Relaxed structures from a DFT study of interstitial H near the interface of amorphous SiO2 on monolayer MoS2

They can include metastable forms and reference structures, such as a clean host or a free molecule. Learned potentials proposed many of the starting structures, and made any amorphous part.

A periodic cell (H9Mo16O86S32Si41, charge -1), relaxed in r2SCAN+rVV10:
184
Lattice="12.6898 0 0 0 10.9897 0 0 0 22.2049" pbc="T T T"
S 0.766 5.633 1.447
S 3.992 5.621 1.444
S 0.792 0.131 1.537
S 3.952 0.135 1.527
S 7.131 0.124 1.502
S 10.314 0.116 1.51
S 2.377 2.832 1.53
S 5.53 2.846 1.527
S 11.921 2.847 1.526
S 8.727 2.854 1.516
S 7.141 5.593 1.499
S 10.318 5.599 1.506
S 2.383 8.364 1.519
S 5.559 8.362 1.484
S 8.729 8.366 1.495
S 11.878 8.36 1.502
Mo 2.38 4.725 2.932
Mo 5.537 4.699 3.046
Mo 11.912 4.704 3.047
Mo 0.781 7.433 3.044
Mo 3.975 7.427 3.033
Mo 7.145 7.436 3.04
Mo 0.826 1.936 3.133
Mo 3.933 1.938 3.129
Mo 7.133 1.941 3.071
Mo 10.316 1.942 3.071
Mo 8.73 4.69 3.061
Mo 10.305 7.436 3.055
Mo 2.377 10.181 3.077
Mo 5.553 10.182 3.053
Mo 8.714 10.185 3.056
Mo 11.89 10.173 3.071
S 0.785 0.074 4.646
S 3.972 0.082 4.633
S 7.13 0.107 4.62
S 10.291 0.098 4.607
S 5.56 2.878 4.632
S 8.726 2.861 4.623
S 11.894 2.889 4.615
S 0.833 5.579 4.585
S 3.926 5.577 4.578
S 7.13 5.609 4.601
S 10.321 5.606 4.608
S 2.382 8.326 4.602
S 5.555 8.331 4.588
S 8.713 8.348 4.606
S 11.892 8.33 4.623
S 2.382 2.665 4.889
H 2.388 1.552 5.759
H 4.928 8.913 6.665
H 11.545 6.504 6.961
H 10.545 0.86 7.058
O 11.418 1.243 7.173
O 4.621 9.463 7.4
O 10.971 3.899 7.701
H 10.269 8.287 7.704
O 9.708 9.079 7.744
O 11.046 6.574 7.785
O 0.695 2.749 7.962
O 7.219 9.815 8.017
Si 11.761 2.534 8.057
Si 5.676 10.042 8.46
O 5.322 0.611 8.72
Si 10.843 5.21 8.653
Si 8.445 9.031 8.736
O 3.145 2.12 8.903
O 8.031 7.519 9.142
Si 1.592 2.315 9.249
O 9.358 5.258 9.293
Si 4.606 1.787 9.536
O 5.556 3.083 9.485
O 6.631 5.374 9.52
O 11.43 2.224 9.642
O 0.963 0.894 9.791
O 12.004 5.092 9.781
Si 8.055 6.074 9.822
O 5.553 9.275 9.881
O 8.765 9.779 10.137
Si 5.557 4.466 10.309
O 4.062 5.066 10.289
O 1.347 3.438 10.415
O 11.226 10.711 10.434
Si 12.168 1.034 10.46
O 1.66 6.031 10.47
Si 0.593 4.84 10.726
O 3.728 7.59 10.713
O 9.134 1.19 11.142
O 4.446 1.488 11.123
Si 3.154 6.145 11.063
Si 4.555 8.899 11.069
Si 9.724 10.657 11.052
O 3.479 10.083 11.321
O 8.126 6.04 11.445
O 5.887 4.327 11.901
O 12.454 1.432 12.013
O 10.574 5.948 12.023
Si 3.767 0.454 12.153
O 9.164 3.622 12.197
O 0.194 4.954 12.314
O 7 2.094 12.421
Si 8.625 2.102 12.38
Si 9.162 5.246 12.385
O 5.471 8.696 12.4
O 0.763 10.036 12.526
O 9.755 10.053 12.566
O 2.386 1.102 12.678
O 3.139 5.92 12.681
O 12.55 7.572 12.774
Si 0.857 0.631 12.894
Si 11.902 6.099 12.929
Si 6.079 3.249 13.081
O 4.785 0.037 13.352
Si 0.715 8.737 13.481
O 7.322 10.299 13.52
Si 5.804 9.778 13.563
O 9.085 1.299 13.734
O 4.675 2.737 13.72
O 2.234 8.191 13.716
Si 8.874 10.665 13.794
O 8.889 5.541 13.941
Si 2.798 6.703 14.056
O 0.471 0.843 14.441
O 6.9 3.844 14.356
O 11.425 5.966 14.478
O 1.621 5.984 14.937
O 4.164 6.802 14.938
O 0.074 9.246 14.897
O 5.582 9.06 14.983
Si 9.918 6.003 15.093
Si 4.074 2.808 15.231
O 2.838 3.815 15.237
O 9.36 10.051 15.189
O 9.328 7.438 15.546
Si 0.282 10.704 15.587
O 3.561 1.363 15.733
Si 4.844 7.933 15.872
Si 6.784 3.621 15.958
Si 1.826 4.789 16.021
O 5.209 3.371 16.251
O 9.938 4.962 16.328
Si 9.255 8.871 16.284
O 7.618 2.304 16.434
O 11.751 0.203 16.481
O 0.525 3.913 16.483
O 1.629 10.678 16.476
O 3.688 8.672 16.73
O 7.38 4.87 16.808
O 5.944 7.361 16.935
Si 2.68 0.81 16.972
O 7.872 9.107 17.121
O 10.542 8.897 17.239
O 2.466 5.395 17.386
Si 8.855 4.88 17.531
O 9.612 1.071 17.624
O 1.901 2.022 17.699
Si 11.175 0.794 17.863
Si 8.375 2.065 17.863
Si 0.619 3.016 17.861
O 3.657 0.061 18.012
Si 6.688 8.379 17.984
Si 3.871 9.448 18.147
O 11.982 2.165 18.196
O 8.97 3.498 18.358
O 9.155 6.136 18.468
O 5.461 9.311 18.55
O 0.005 8.461 18.672
Si 11.181 9.044 18.717
H 6.814 0.756 18.849
O 7.357 1.535 18.996
Si 2.118 5.207 18.982
O 11.3 10.648 19.02
O 0.972 4.04 19.063
O 2.736 8.859 19.124
O 7.423 7.802 19.299
O 1.561 6.579 19.585
Si 1.324 8.174 19.595
Si 8.898 7.198 19.668
O 10.131 8.268 19.689
H 3.755 3.921 19.838
O 3.44 4.826 19.822
O 0.902 8.762 21.025
O 8.878 6.503 21.106
H 8.07 6.171 21.513
H 1.512 8.694 21.776

A periodic cell (H9Mo16O86S32Si41, charge -1), relaxed in r2SCAN+rVV10:
184
Lattice="12.6898 0 0 0 10.9897 0 0 0 22.2049" pbc="T T T"
S 4.055 0.027 1.367
S 7.243 0.062 1.408
S 10.418 0.071 1.439
S 5.69 2.83 1.362
S 8.842 2.822 1.423
S 7.236 5.555 1.441
S 5.645 8.282 1.425
S 8.831 8.314 1.44
S 0.886 0.096 1.472
S 2.439 2.834 1.463
S 12.014 2.819 1.476
S 4.032 5.534 1.455
S 0.897 5.553 1.48
S 10.424 5.565 1.462
S 2.473 8.3 1.469
S 11.984 8.317 1.466
Mo 4.1 1.888 2.838
Mo 7.237 1.905 2.956
Mo 10.396 1.901 3
Mo 5.65 4.619 2.974
Mo 8.823 4.643 2.997
Mo 11.988 4.656 3.027
Mo 0.879 7.402 3.017
Mo 4.058 7.377 2.997
Mo 7.243 7.391 2.985
Mo 10.401 7.402 3.012
Mo 5.641 10.139 2.951
Mo 8.816 10.141 2.982
Mo 2.489 10.153 2.991
Mo 11.988 10.151 3.015
Mo 0.897 1.929 3.073
Mo 2.449 4.621 3.073
S 4.067 0.137 4.488
S 7.214 0.075 4.514
S 10.38 0.063 4.543
S 5.604 2.783 4.499
S 8.795 2.809 4.549
S 7.222 5.55 4.538
S 5.649 8.315 4.521
S 0.9 0.054 4.577
S 11.956 2.826 4.572
S 0.867 5.588 4.593
S 4.087 5.554 4.563
S 10.391 5.57 4.567
S 2.487 8.323 4.555
S 8.806 8.319 4.554
S 11.983 8.322 4.576
S 2.314 2.91 4.827
H 1.355 3.469 5.686
H 4.991 9.041 6.565
H 11.021 6.402 6.784
O 11.083 1.329 7.147
O 4.664 9.608 7.277
H 10.831 0.454 7.461
O 10.928 3.904 7.705
O 10.969 6.563 7.739
H 10.281 8.365 7.774
O 9.74 9.169 7.849
O 0.601 2.676 7.951
Si 11.655 2.509 8.069
O 7.22 9.863 8.066
Si 5.655 10.081 8.444
Si 10.78 5.218 8.643
O 5.292 0.63 8.799
Si 8.431 9.066 8.791
O 3.08 2.114 8.917
O 8.036 7.532 9.125
Si 1.521 2.302 9.243
O 9.298 5.235 9.305
O 5.478 3.134 9.48
O 6.578 5.415 9.53
Si 4.549 1.824 9.563
O 11.37 2.206 9.661
O 0.907 0.886 9.82
O 11.945 5.146 9.767
Si 8.016 6.09 9.822
O 5.446 9.203 9.788
O 8.711 9.771 10.223
Si 5.505 4.507 10.323
O 4.02 5.128 10.313
O 1.265 3.453 10.379
Si 12.12 1.038 10.5
O 1.608 6.045 10.472
O 11.176 10.714 10.465
Si 0.531 4.862 10.709
O 3.621 7.642 10.803
Si 3.085 6.173 11.1
Si 4.506 8.936 11.05
Si 9.681 10.672 11.108
O 9.097 1.207 11.18
O 4.394 1.574 11.161
O 3.472 10.158 11.294
O 8.082 6.071 11.446
O 5.841 4.35 11.913
O 12.411 1.445 12.045
O 10.529 5.992 12.019
Si 3.737 0.505 12.171
O 9.126 3.656 12.208
O 0.134 4.966 12.299
O 5.476 8.769 12.347
O 6.962 2.125 12.438
Si 8.587 2.138 12.407
Si 9.121 5.282 12.389
O 0.742 10.054 12.55
O 9.74 10.092 12.627
O 2.348 1.129 12.704
O 3.054 5.912 12.712
O 12.527 7.591 12.776
Si 0.823 0.648 12.925
Si 11.861 6.125 12.92
Si 6.038 3.278 13.1
O 4.749 0.066 13.366
Si 0.683 8.752 13.504
O 7.295 10.353 13.536
Si 5.783 9.813 13.551
O 2.197 8.2 13.749
O 9.051 1.349 13.768
O 4.638 2.768 13.753
Si 8.842 10.715 13.84
O 8.85 5.586 13.943
Si 2.753 6.709 14.09
O 6.872 3.871 14.369
O 0.432 0.86 14.468
O 11.392 5.992 14.469
O 4.141 6.804 14.936
O 5.568 9.05 14.948
O 0.034 9.264 14.915
O 1.591 6.005 15
Si 9.889 6.039 15.091
O 9.314 10.102 15.237
Si 4.051 2.834 15.272
O 2.813 3.839 15.294
O 9.312 7.479 15.548
Si 0.259 10.718 15.615
O 3.549 1.385 15.776
Si 4.829 7.941 15.858
Si 6.765 3.648 15.974
Si 1.808 4.813 16.087
O 5.194 3.4 16.276
O 9.918 4.988 16.314
Si 9.222 8.898 16.31
O 11.745 0.221 16.528
O 7.598 2.33 16.452
O 1.621 10.683 16.477
O 0.507 3.939 16.551
O 3.678 8.696 16.707
O 7.369 4.898 16.816
O 5.923 7.37 16.925
Si 2.658 0.817 17.002
O 7.839 9.114 17.148
O 10.507 8.924 17.265
O 2.453 5.423 17.45
Si 8.848 4.906 17.527
O 9.596 1.1 17.643
O 1.86 2.012 17.729
Si 11.154 0.819 17.903
Si 8.36 2.097 17.88
Si 0.604 3.028 17.92
O 3.623 0.049 18.04
Si 6.656 8.372 17.999
Si 3.841 9.436 18.145
O 11.958 2.186 18.251
O 8.972 3.529 18.36
O 9.159 6.171 18.448
O 5.422 9.287 18.571
O 12.651 8.475 18.694
Si 11.141 9.068 18.744
H 6.688 0.908 18.84
O 7.357 1.571 19.024
Si 2.093 5.232 19.038
O 0.966 4.047 19.123
O 2.705 8.806 19.096
O 11.265 10.668 19.058
O 7.389 7.78 19.311
Si 1.282 8.182 19.608
O 1.464 6.577 19.656
Si 8.877 7.2 19.669
O 10.09 8.293 19.716
O 3.47 4.832 19.776
H 3.511 4.84 20.737
O 0.905 8.835 21.024
O 8.878 6.471 21.091
H 8.082 6.094 21.483
H 1.539 8.781 21.754

A periodic cell (H9Mo16O86S32Si41, charge -1), relaxed in r2SCAN+rVV10:
184
Lattice="12.6898 0 0 0 10.9897 0 0 0 22.2049" pbc="T T T"
S 4.063 0.042 1.4
S 7.248 0.079 1.437
S 5.694 2.849 1.396
S 0.897 0.112 1.502
S 10.427 0.088 1.465
S 8.848 2.839 1.451
S 12.024 2.836 1.504
S 2.449 2.852 1.496
S 0.907 5.57 1.51
S 4.041 5.554 1.492
S 7.241 5.571 1.47
S 10.432 5.581 1.489
S 2.482 8.316 1.501
S 5.65 8.297 1.457
S 8.837 8.329 1.466
S 11.993 8.333 1.494
Mo 4.107 1.901 2.873
Mo 7.245 1.922 2.985
Mo 10.404 1.918 3.026
Mo 5.655 4.639 3.009
Mo 8.83 4.66 3.025
Mo 0.887 7.418 3.048
Mo 4.066 7.392 3.032
Mo 7.251 7.407 3.015
Mo 10.409 7.419 3.038
Mo 2.498 10.168 3.023
Mo 5.65 10.155 2.982
Mo 8.824 10.157 3.007
Mo 11.997 10.168 3.041
Mo 0.906 1.946 3.103
Mo 2.46 4.64 3.105
Mo 11.997 4.673 3.055
S 4.076 0.15 4.524
S 7.225 0.091 4.542
S 5.613 2.798 4.53
S 0.906 0.071 4.607
S 10.388 0.079 4.567
S 8.804 2.826 4.577
S 11.964 2.842 4.6
S 0.874 5.605 4.623
S 4.094 5.571 4.6
S 7.232 5.568 4.569
S 10.398 5.588 4.593
S 2.493 8.339 4.588
S 5.66 8.332 4.551
S 8.814 8.336 4.581
S 11.989 8.339 4.604
S 2.322 2.926 4.857
H 1.362 3.488 5.713
H 4.99 8.998 6.591
H 10.999 6.404 6.776
O 11.025 1.348 7.17
O 4.655 9.521 7.333
H 10.884 0.439 7.452
O 10.93 3.913 7.709
O 10.969 6.571 7.732
H 10.282 8.345 7.767
O 9.747 9.155 7.843
O 0.592 2.664 7.946
Si 11.645 2.515 8.076
O 7.225 9.86 8.054
Si 5.664 10.072 8.449
Si 10.784 5.23 8.642
O 5.283 0.629 8.747
Si 8.436 9.063 8.78
O 3.078 2.119 8.902
O 8.03 7.533 9.123
Si 1.521 2.307 9.236
O 9.304 5.242 9.306
Si 4.549 1.813 9.534
O 5.486 3.119 9.465
O 6.581 5.409 9.518
O 11.377 2.223 9.674
O 0.912 0.895 9.828
O 11.953 5.167 9.762
Si 8.015 6.09 9.818
O 5.496 9.257 9.839
O 8.722 9.771 10.21
Si 5.508 4.494 10.303
O 4.017 5.103 10.296
O 1.27 3.467 10.364
Si 12.125 1.05 10.506
O 1.619 6.058 10.47
O 11.185 10.723 10.464
Si 0.539 4.875 10.7
O 3.671 7.623 10.751
O 4.399 1.54 11.129
Si 3.105 6.171 11.078
Si 4.523 8.928 11.059
Si 9.688 10.671 11.098
O 9.1 1.205 11.173
O 3.461 10.126 11.309
O 8.079 6.067 11.442
O 5.846 4.342 11.893
O 10.527 5.984 12.017
O 12.415 1.454 12.052
Si 3.739 0.489 12.156
O 9.123 3.651 12.206
O 0.141 4.973 12.291
O 6.963 2.116 12.43
Si 8.588 2.131 12.4
Si 9.117 5.278 12.383
O 5.462 8.742 12.376
O 0.734 10.057 12.544
O 9.742 10.087 12.618
O 2.355 1.125 12.691
O 3.086 5.93 12.694
O 12.518 7.593 12.776
Si 0.83 0.65 12.921
Si 11.86 6.122 12.918
Si 6.038 3.272 13.082
O 4.758 0.065 13.352
Si 0.681 8.753 13.494
O 7.298 10.335 13.534
Si 5.781 9.807 13.558
O 4.635 2.76 13.726
O 2.199 8.206 13.731
O 9.049 1.34 13.762
Si 8.844 10.706 13.832
O 8.846 5.581 13.938
Si 2.761 6.718 14.071
O 6.861 3.872 14.354
O 0.453 0.858 14.469
O 11.39 5.981 14.467
O 4.134 6.817 14.941
O 0.04 9.261 14.911
O 1.589 6.002 14.96
O 5.559 9.07 14.968
Si 9.884 6.032 15.086
Si 4.041 2.825 15.24
O 9.32 10.094 15.229
O 2.805 3.832 15.254
O 9.311 7.472 15.542
Si 0.258 10.715 15.61
O 3.53 1.378 15.741
Si 4.822 7.951 15.868
Si 6.753 3.643 15.957
Si 1.798 4.807 16.043
O 5.18 3.385 16.255
O 9.903 4.984 16.313
Si 9.23 8.892 16.304
O 7.594 2.331 16.433
O 11.73 0.217 16.506
O 0.497 3.932 16.509
O 1.607 10.684 16.494
O 3.671 8.699 16.725
O 7.348 4.895 16.805
O 5.919 7.378 16.934
Si 2.655 0.823 16.983
O 7.849 9.113 17.147
O 10.519 8.913 17.255
O 2.443 5.411 17.406
Si 8.825 4.906 17.521
O 9.586 1.099 17.631
O 1.872 2.031 17.71
Si 11.146 0.815 17.883
Si 8.348 2.094 17.864
Si 0.596 3.029 17.882
O 3.639 0.077 18.02
Si 6.66 8.383 17.999
Si 3.849 9.463 18.149
O 11.957 2.182 18.22
O 8.944 3.529 18.356
O 9.134 6.171 18.444
O 5.435 9.317 18.563
O 12.662 8.486 18.703
Si 11.147 9.065 18.738
H 6.793 0.786 18.86
O 7.33 1.57 18.998
Si 2.095 5.222 19.002
O 11.259 10.669 19.041
O 0.958 4.047 19.087
O 2.71 8.867 19.116
O 7.387 7.797 19.316
O 1.526 6.595 19.594
Si 1.302 8.192 19.606
Si 8.872 7.203 19.669
O 10.093 8.288 19.703
O 3.422 4.851 19.839
H 3.682 3.936 19.951
O 0.913 8.785 21.043
O 8.877 6.474 21.089
H 8.081 6.128 21.51
H 1.544 8.715 21.776

A periodic cell (H9Mo16O86S32Si41, net moment 1 μB), relaxed in r2SCAN+rVV10:
184
Lattice="12.6898 0 0 0 10.9897 0 0 0 22.2049" pbc="T T T"
S 7.137 0.025 1.533
S 10.32 0.01 1.511
S 8.726 2.77 1.516
S 11.888 2.789 1.49
S 7.138 5.508 1.544
S 10.335 5.516 1.533
S 11.909 8.241 1.541
S 5.561 8.273 1.548
S 8.739 8.267 1.528
S 0.808 10.977 1.508
S 3.974 0.053 1.576
S 2.403 2.787 1.628
S 5.541 2.769 1.57
S 0.838 5.514 1.577
S 3.962 5.507 1.583
S 2.406 8.267 1.588
Mo 0.754 1.824 3.009
Mo 7.162 1.856 3.092
Mo 10.317 1.853 3.062
Mo 5.568 4.603 3.123
Mo 8.744 4.595 3.083
Mo 11.915 4.609 3.093
Mo 0.803 7.349 3.122
Mo 7.163 7.349 3.086
Mo 10.317 7.345 3.09
Mo 3.992 7.352 3.12
Mo 2.396 10.11 3.121
Mo 5.566 10.108 3.11
Mo 8.732 10.092 3.078
Mo 11.905 10.084 3.076
Mo 3.994 1.858 3.174
Mo 2.4 4.621 3.187
S 0.788 0.032 4.639
S 10.313 0.017 4.611
S 8.758 2.765 4.641
S 11.909 2.771 4.602
S 10.317 5.513 4.641
S 5.595 8.266 4.647
S 8.737 8.267 4.645
S 3.985 0.015 4.686
S 7.166 0.026 4.653
S 5.63 2.771 4.683
S 0.774 5.531 4.694
S 7.175 5.521 4.653
S 4.017 5.562 4.699
S 2.394 8.275 4.675
S 11.892 8.271 4.657
S 2.696 2.942 5.009
H 1.538 2.277 5.242
H 4.851 8.742 6.879
O 11.143 1.355 7.128
H 11.814 6.704 7.218
O 4.603 9.516 7.395
H 10.795 0.538 7.5
O 10.989 3.96 7.664
H 10.247 8.357 7.696
O 11.032 6.643 7.778
O 9.714 9.168 7.753
O 0.644 2.72 7.906
Si 11.698 2.558 8.043
O 7.201 9.853 8.002
Si 5.664 10.085 8.469
Si 10.841 5.26 8.63
O 5.291 0.651 8.691
Si 8.43 9.083 8.733
O 3.108 2.138 8.852
O 8.037 7.556 9.093
Si 1.556 2.329 9.206
O 9.344 5.296 9.23
O 5.517 3.131 9.43
Si 4.571 1.833 9.503
O 6.626 5.411 9.475
O 11.402 2.247 9.626
O 12.004 5.136 9.748
O 0.929 0.914 9.767
Si 8.049 6.11 9.784
O 5.561 9.313 9.884
O 8.737 9.816 10.139
O 4.059 5.126 10.245
Si 5.546 4.508 10.268
O 1.32 3.468 10.354
O 1.657 6.064 10.433
O 11.198 10.746 10.413
Si 12.146 1.067 10.459
Si 0.59 4.876 10.697
O 3.71 7.646 10.682
Si 3.148 6.194 11.032
O 9.121 1.229 11.133
O 4.413 1.549 11.09
Si 4.542 8.945 11.064
Si 9.701 10.695 11.053
O 3.472 10.138 11.292
O 8.127 6.075 11.403
O 5.878 4.361 11.857
O 12.438 1.473 12.002
O 10.571 5.976 11.99
Si 3.753 0.508 12.13
O 9.15 3.661 12.181
O 0.192 4.988 12.282
O 6.985 2.133 12.4
Si 8.609 2.143 12.371
Si 9.155 5.285 12.36
O 5.443 8.736 12.401
O 0.746 10.078 12.504
O 3.137 5.964 12.647
O 9.739 10.092 12.564
O 2.369 1.147 12.659
O 12.542 7.607 12.741
Si 0.843 0.669 12.884
Si 11.896 6.133 12.901
Si 6.065 3.295 13.05
O 4.779 0.094 13.321
Si 0.702 8.773 13.455
O 7.307 10.329 13.522
Si 5.782 9.826 13.559
O 9.065 1.34 13.725
O 4.662 2.784 13.69
O 2.224 8.231 13.683
Si 8.856 10.706 13.794
O 8.879 5.598 13.911
Si 2.788 6.744 14.023
O 6.885 3.902 14.321
O 0.454 0.877 14.428
O 11.417 6.001 14.448
O 1.604 6.016 14.888
O 4.147 6.842 14.913
O 0.064 9.277 14.874
O 5.534 9.123 14.982
Si 9.911 6.048 15.066
Si 4.064 2.848 15.202
O 2.82 3.844 15.203
O 9.353 10.097 15.188
O 9.328 7.483 15.529
Si 0.279 10.731 15.57
O 3.568 1.4 15.711
Si 6.772 3.674 15.924
Si 4.817 7.97 15.857
Si 1.806 4.823 15.975
O 5.196 3.424 16.221
O 9.928 5.005 16.3
Si 9.247 8.91 16.275
O 7.607 2.354 16.393
O 0.509 3.948 16.45
O 1.636 10.705 16.442
O 11.757 0.22 16.482
O 3.658 8.683 16.736
O 7.37 4.918 16.783
Si 2.678 0.843 16.942
O 5.929 7.399 16.908
O 7.862 9.14 17.11
O 10.528 8.927 17.241
O 2.451 5.442 17.334
Si 8.846 4.919 17.502
O 9.606 1.118 17.583
O 1.891 2.054 17.663
Si 11.165 0.835 17.845
Si 8.364 2.105 17.819
Si 0.613 3.052 17.827
O 3.649 0.093 17.99
Si 6.672 8.41 17.963
Si 3.854 9.48 18.137
O 11.977 2.203 18.178
O 8.954 3.536 18.331
O 9.152 6.164 18.457
O 5.445 9.337 18.54
O 12.673 8.514 18.709
Si 11.157 9.093 18.72
H 6.777 0.808 18.766
O 7.343 1.563 18.948
Si 2.116 5.252 18.928
O 0.976 4.081 19.025
O 11.267 10.698 19.017
O 2.72 8.909 19.134
O 7.405 7.821 19.278
H 3.94 4.091 19.513
O 1.552 6.609 19.563
Si 8.886 7.233 19.644
Si 1.318 8.205 19.595
O 10.107 8.313 19.696
O 3.454 4.882 19.756
O 8.854 6.551 21.101
O 0.927 8.745 21.062
H 8.072 6.065 21.378
H 1.589 8.687 21.762

A periodic cell (H9Mo16O86S32Si41, net moment 1 μB), relaxed in r2SCAN+rVV10:
184
Lattice="12.6898 0 0 0 10.9897 0 0 0 22.2049" pbc="T T T"
S 3.994 0.025 1.547
S 7.17 0.007 1.523
S 10.344 0.002 1.521
S 8.762 2.736 1.529
S 11.951 2.733 1.547
S 0.802 5.52 1.484
S 4.028 5.509 1.488
S 7.173 5.476 1.523
S 10.348 5.484 1.519
S 11.915 8.247 1.517
S 2.424 8.258 1.548
S 5.595 8.251 1.509
S 8.763 8.252 1.515
S 0.827 0.023 1.553
S 2.413 2.744 1.603
S 5.572 2.733 1.552
Mo 2.411 4.645 2.999
Mo 4.013 1.825 3.147
Mo 7.176 1.828 3.094
Mo 10.347 1.826 3.091
Mo 5.588 4.571 3.086
Mo 8.765 4.572 3.078
Mo 11.931 4.579 3.076
Mo 0.814 7.333 3.069
Mo 4.016 7.326 3.066
Mo 7.183 7.322 3.062
Mo 10.338 7.322 3.071
Mo 2.414 10.083 3.102
Mo 5.593 10.072 3.079
Mo 8.755 10.07 3.076
Mo 11.92 10.065 3.083
Mo 0.819 1.822 3.151
S 8.765 2.746 4.646
S 11.913 2.77 4.642
S 0.823 5.5 4.62
S 3.998 5.495 4.617
S 7.181 5.496 4.629
S 10.341 5.493 4.629
S 2.417 8.231 4.63
S 5.603 8.226 4.615
S 8.754 8.234 4.629
S 11.918 8.23 4.636
S 7.176 10.982 4.642
S 10.328 10.973 4.629
S 5.611 2.756 4.666
S 0.795 10.942 4.666
S 4.028 10.953 4.655
S 2.417 2.395 4.977
H 2.396 3.733 5.197
H 4.882 8.752 6.859
O 11.152 1.362 7.141
H 11.794 6.704 7.204
O 4.618 9.521 7.376
H 10.785 0.555 7.517
O 10.974 3.971 7.675
H 10.241 8.364 7.706
O 11.025 6.653 7.782
O 9.707 9.175 7.76
O 0.636 2.753 7.925
O 7.202 9.875 8.013
Si 11.694 2.574 8.055
Si 5.659 10.097 8.466
Si 10.833 5.272 8.639
O 5.274 0.66 8.691
Si 8.425 9.096 8.743
O 3.102 2.162 8.863
O 8.024 7.571 9.102
Si 1.55 2.348 9.218
O 9.337 5.314 9.242
O 5.514 3.14 9.437
Si 4.564 1.844 9.509
O 6.619 5.422 9.483
O 11.393 2.26 9.636
O 0.923 0.931 9.772
O 11.997 5.148 9.755
Si 8.039 6.125 9.793
O 5.546 9.321 9.878
O 8.735 9.826 10.149
Si 5.54 4.517 10.276
O 4.052 5.135 10.252
O 1.314 3.48 10.373
O 1.65 6.076 10.441
O 11.194 10.759 10.421
Si 12.141 1.081 10.467
Si 0.581 4.889 10.707
O 3.704 7.654 10.692
Si 3.142 6.202 11.041
O 9.115 1.241 11.141
O 4.41 1.557 11.096
Si 4.536 8.956 11.066
Si 9.698 10.707 11.063
O 3.466 10.148 11.298
O 8.117 6.09 11.412
O 5.871 4.372 11.864
O 12.434 1.485 12.01
O 10.562 5.991 11.996
Si 3.748 0.518 12.136
O 9.142 3.675 12.186
O 0.182 5.004 12.291
O 6.979 2.145 12.409
Si 8.603 2.156 12.379
Si 9.146 5.3 12.367
O 5.446 8.751 12.398
O 0.743 10.09 12.511
O 9.738 10.107 12.574
O 2.366 1.158 12.665
O 3.13 5.972 12.656
O 12.534 7.623 12.748
Si 0.84 0.682 12.892
Si 11.887 6.149 12.907
Si 6.059 3.307 13.059
O 4.773 0.103 13.328
Si 0.697 8.785 13.462
O 7.304 10.345 13.526
Si 5.781 9.837 13.56
O 9.062 1.355 13.733
O 4.655 2.796 13.699
O 2.218 8.241 13.688
Si 8.853 10.721 13.802
O 8.871 5.611 13.918
Si 2.781 6.754 14.031
O 6.878 3.914 14.329
O 0.452 0.89 14.437
O 11.409 6.019 14.455
O 1.598 6.029 14.899
O 4.142 6.853 14.92
O 0.061 9.29 14.882
O 5.536 9.129 14.981
Si 9.903 6.062 15.073
Si 4.059 2.862 15.211
O 2.813 3.857 15.215
O 9.346 10.111 15.196
O 9.319 7.496 15.537
Si 0.275 10.744 15.578
O 3.564 1.413 15.721
Si 6.766 3.687 15.932
Si 4.815 7.982 15.86
Si 1.8 4.837 15.987
O 5.19 3.439 16.23
O 9.922 5.017 16.304
Si 9.239 8.923 16.282
O 7.6 2.368 16.402
O 11.754 0.232 16.49
O 0.503 3.962 16.462
O 1.632 10.718 16.45
O 3.657 8.701 16.736
O 7.364 4.931 16.791
O 5.924 7.411 16.915
Si 2.674 0.856 16.951
O 7.855 9.153 17.119
O 10.52 8.941 17.248
O 2.444 5.457 17.346
Si 8.841 4.932 17.508
O 9.602 1.133 17.587
O 1.886 2.066 17.672
Si 8.359 2.119 17.827
Si 0.608 3.065 17.838
Si 11.16 0.849 17.852
O 3.644 0.106 18
Si 6.667 8.421 17.971
Si 3.851 9.492 18.141
O 11.972 2.216 18.189
O 8.949 3.55 18.338
O 9.15 6.178 18.46
O 5.44 9.348 18.548
O 12.666 8.529 18.711
Si 11.15 9.107 18.725
H 6.773 0.823 18.775
Si 2.107 5.268 18.94
O 7.341 1.575 18.957
O 0.972 4.093 19.037
O 11.259 10.711 19.025
O 2.716 8.916 19.133
O 7.4 7.831 19.285
H 3.94 4.12 19.521
O 1.537 6.623 19.575
Si 8.882 7.244 19.649
Si 1.31 8.221 19.597
O 10.102 8.326 19.703
O 3.446 4.903 19.771
O 8.855 6.557 21.103
O 0.924 8.776 21.06
H 8.075 6.066 21.38
H 1.591 8.721 21.756
